Calculated properties

Calculations on the interface of β-Ga2O3 with β-AlGaO3, strained to β-Al0.75Ga1.25O3 (−201) with a dielectric-dependent hybrid + SOC yield a ΔEc (β-AlGaO3 relative to β-Ga2O3) of 0.859 eV, a theoretical Eg(β-Ga2O3) of 5.210 eV and a theoretical Eg(β-AlGaO3) of 6.275 eV.
Calculations on the interface of LaAlO3 with NaNbO3, strained to NaNbO3 (001) with a dielectric-dependent hybrid + SOC (remark: this method failed a lab check: barrier for electrons) yield a ΔEc (NaNbO3 relative to LaAlO3) of -2.064 eV.
Calculations on In0.9375Al0.0625As0.5P0.5/In0.875Ga0.125P on InP(001) with HSE06 + SOC yield a ΔEc (In0.875Ga0.125P relative to In0.9375Al0.0625As0.5P0.5) of 0.153 eV, a ΔEv (In0.9375Al0.0625As0.5P0.5 relative to In0.875Ga0.125P) of 0.220 eV, a theoretical Eg(In0.9375Al0.0625As0.5P0.5) of 0.972 eV and a theoretical Eg(In0.875Ga0.125P) of 1.345 eV.
Calculations on the interface of Zn0.25Cd0.75S0.875Se0.125 with Hg0.4375Mg0.5625S0.8125Se0.1875, strained to Hg0.3125Cd0.6875S (001) with HSE06 + SOC yield a ΔEc (Hg0.4375Mg0.5625S0.8125Se0.1875 relative to Zn0.25Cd0.75S0.875Se0.125) of -0.118 eV, a ΔEv (Zn0.25Cd0.75S0.875Se0.125 relative to Hg0.4375Mg0.5625S0.8125Se0.1875) of 0.098 eV, a theoretical Eg(Zn0.25Cd0.75S0.875Se0.125) of 2.071 eV and a theoretical Eg(Hg0.4375Mg0.5625S0.8125Se0.1875) of 2.051 eV.
Calculations on the interface of KTaO3 with Ba0.5Sr0.5Hf0.5Sn0.5O3, strained to SrHfO3 (001) with a dielectric-dependent hybrid + SOC (remark: this method failed a lab check: barrier for electrons) yield a ΔEc (Ba0.5Sr0.5Hf0.5Sn0.5O3 relative to KTaO3) of 2.597 eV.
Calculations on the interface of SrZrO3 with BiY0.5Al0.5O3, strained to BiY0.5Al0.5O3 (001) with a dielectric-dependent hybrid + SOC (remark: this method failed a lab check: barrier for electrons) yield a ΔEc (BiY0.5Al0.5O3 relative to SrZrO3) of -1.309 eV.
With HSE06 + SOC, we obtain for Si0.28125Ge0.71875/Si0.59375Ge0.40625 on Si(110) a ΔEc (Si0.59375Ge0.40625 relative to Si0.28125Ge0.71875) of -0.026 eV, a ΔEv (Si0.28125Ge0.71875 relative to Si0.59375Ge0.40625) of 0.330 eV, a theoretical Eg(Si0.28125Ge0.71875) of 0.469 eV and a theoretical Eg(Si0.59375Ge0.40625) of 0.772 eV.
Calculations on the interface of Ga0.9375In0.0625As with Ga0.0625Al0.9375As, strained to GaAs (110) with HSE06 + SOC yield a ΔEc (Ga0.0625Al0.9375As relative to Ga0.9375In0.0625As) of 0.185 eV, a ΔEv (Ga0.9375In0.0625As relative to Ga0.0625Al0.9375As) of 0.576 eV, a theoretical Eg(In0.0625Ga0.9375As) of 1.203 eV and a theoretical Eg(Al0.9375Ga0.0625As) of 1.964 eV.
With HSE06 + SOC, we obtain for the interface of MgTe0.6875S0.3125 with CdTe0.6875S0.3125, strained to MgTe0.6875S0.3125 (001) a ΔEc (CdTe0.6875S0.3125 relative to MgTe0.6875S0.3125) of -1.166 eV, a ΔEv (MgTe0.6875S0.3125 relative to CdTe0.6875S0.3125) of -0.472 eV, a theoretical Eg(MgS0.3125Te0.6875) of 2.741 eV and a theoretical Eg(CdS0.3125Te0.6875) of 1.103 eV.
Calculations on the interface of Ga0.1875In0.8125P with Ga0.75In0.25As, strained to InP (001) with HSE06 + SOC yield a ΔEc (Ga0.75In0.25As relative to Ga0.1875In0.8125P) of -0.302 eV, a ΔEv (Ga0.1875In0.8125P relative to Ga0.75In0.25As) of -0.458 eV, a theoretical Eg(In0.8125Ga0.1875P) of 1.368 eV and a theoretical Eg(In0.25Ga0.75As) of 0.609 eV.
Calculations on GaAs/In0.0625Al0.9375As0.9375Sb0.0625 on GaAs(001) with HSE06 + SOC yield a ΔEc (In0.0625Al0.9375As0.9375Sb0.0625 relative to GaAs) of 0.084 eV, a ΔEv (GaAs relative to In0.0625Al0.9375As0.9375Sb0.0625) of 0.376 eV, a theoretical Eg(GaAs) of 1.304 eV and a theoretical Eg(In0.0625Al0.9375As0.9375Sb0.0625) of 1.764 eV.
With HSE06 + SOC, we obtain for the interface of In0.125Ga0.875As0.125P0.875 with Ga0.125Al0.875As, strained to GaAs (001) a ΔEc (Ga0.125Al0.875As relative to In0.125Ga0.875As0.125P0.875) of -0.021 eV, a ΔEv (In0.125Ga0.875As0.125P0.875 relative to Ga0.125Al0.875As) of 0.215 eV, a theoretical Eg(In0.125Ga0.875As0.125P0.875) of 1.771 eV and a theoretical Eg(Al0.875Ga0.125As) of 1.965 eV.
Calculations on the interface of β-Al0.75In0.5Ga0.75O3 with β-Al1.5In0.25Ga0.25O3, strained to β-Ga2O3 (−201) with a dielectric-dependent hybrid + SOC yield a ΔEc (β-Al1.5In0.25Ga0.25O3 relative to β-Al0.75In0.5Ga0.75O3) of 0.792 eV, a theoretical Eg(β-Al0.75In0.5Ga0.75O3) of 4.969 eV and a theoretical Eg(β-Al1.5In0.25Ga0.25O3) of 6.254 eV.
Calculations on the interface of In0.125Al0.25Ga0.625Sb with AlSb, strained to InP0.5625Sb0.4375 (001) with HSE06 + SOC yield a ΔEc (AlSb relative to In0.125Al0.25Ga0.625Sb) of 0.392 eV, a ΔEv (In0.125Al0.25Ga0.625Sb relative to AlSb) of 0.369 eV, a theoretical Eg(In0.125Al0.25Ga0.625Sb) of 0.781 eV and a theoretical Eg(AlSb) of 1.541 eV.
Calculations on the interface of In0.8125Al0.1875As0.75P0.25 with Ga0.1875In0.8125P, strained to InP (001) with HSE06 + SOC yield a ΔEc (Ga0.1875In0.8125P relative to In0.8125Al0.1875As0.75P0.25) of 0.154 eV, a ΔEv (In0.8125Al0.1875As0.75P0.25 relative to Ga0.1875In0.8125P) of 0.228 eV, a theoretical Eg(In0.8125Al0.1875As0.75P0.25) of 0.986 eV and a theoretical Eg(In0.8125Ga0.1875P) of 1.368 eV.
Calculations on the interface of BiSc0.5Al0.5O3 with AgNbO3, strained to Ba0.5Pb0.5TiO3 (001) with a dielectric-dependent hybrid + SOC (remark: this method failed a lab check: barrier for electrons) yield a ΔEc (AgNbO3 relative to BiSc0.5Al0.5O3) of -1.010 eV.
With a dielectric-dependent hybrid + SOC, we obtain for the interface of LaScO3 with KSb0.5Nb0.5O3, strained to BiAl0.25Sc0.75O3 (001) (remark: this method failed a lab check: barrier for electrons) a ΔEc (KSb0.5Nb0.5O3 relative to LaScO3) of -1.994 eV.
With HSE06 + SOC, we obtain for the interface of Al0.8125In0.1875Sb with Ga0.1875In0.8125As, strained to InAs (110) a ΔEc (Ga0.1875In0.8125As relative to Al0.8125In0.1875Sb) of -1.269 eV, a ΔEv (Al0.8125In0.1875Sb relative to Ga0.1875In0.8125As) of 0.376 eV, a theoretical Eg(In0.1875Al0.8125Sb) of 1.106 eV and a theoretical Eg(In0.8125Ga0.1875As) of 0.213 eV.
With HSE06 + SOC, we obtain for the interface of InAs with InP0.9375As0.0625, strained to InAs (001) a ΔEc (InP0.9375As0.0625 relative to InAs) of 0.441 eV, a ΔEv (InAs relative to InP0.9375As0.0625) of 0.207 eV, a theoretical Eg(InAs) of 0.300 eV and a theoretical Eg(InAs0.0625P0.9375) of 0.947 eV.
Calculations on the interface of AlP with Al0.5Ga0.5As0.5P0.5, strained to GaP (001) with HSE06 + SOC yield a ΔEc (Al0.5Ga0.5As0.5P0.5 relative to AlP) of 0.336 eV, a ΔEv (AlP relative to Al0.5Ga0.5As0.5P0.5) of -0.698 eV, a theoretical Eg(AlP) of 2.204 eV and a theoretical Eg(Al0.5Ga0.5As0.5P0.5) of 1.843 eV.
Calculations on the interface of GaSb0.3125As0.6875 with Al0.8125In0.1875As, strained to GaSb0.3125As0.6875 (001) with HSE06 + SOC yield a ΔEc (Al0.8125In0.1875As relative to GaSb0.3125As0.6875) of 0.316 eV, a ΔEv (GaSb0.3125As0.6875 relative to Al0.8125In0.1875As) of 0.762 eV, a theoretical Eg(GaAs0.6875Sb0.3125) of 0.819 eV and a theoretical Eg(In0.1875Al0.8125As) of 1.897 eV.
Calculations on the interface of Zn0.875Mg0.125S0.3125Te0.6875 with In0.375Ga0.625As0.875Sb0.125, strained to InP (110) with HSE06 + SOC (remark: this method failed a lab check: barrier for electrons) yield a ΔEc (In0.375Ga0.625As0.875Sb0.125 relative to Zn0.875Mg0.125S0.3125Te0.6875) of -0.785 eV.
With a dielectric-dependent hybrid + SOC, we obtain for the interface of PbTi0.75Hf0.25O3 with PbTi0.75Zr0.25O3, strained to PrScO3 (001) (remark: this method failed a lab check: barrier for electrons) a ΔEc (PbTi0.75Zr0.25O3 relative to PbTi0.75Hf0.25O3) of -0.006 eV.
Calculations on the interface of β-Ga2O3 with β-Ga1.25Al0.75O3, strained to β-Ga1.25Al0.75O3 (001) with a dielectric-dependent hybrid + SOC yield a ΔEc (β-Ga1.25Al0.75O3 relative to β-Ga2O3) of 0.687 eV, a theoretical Eg(β-Ga2O3) of 5.210 eV and a theoretical Eg(β-Ga1.25Al0.75O3) of 5.937 eV.